Simulation summary

formula  space group  system  method  substitutional energy [eV]
Sc3GaO6  R-3  cadmium replacing scandium, 1 in 12  r2SCAN+rVV10  8.5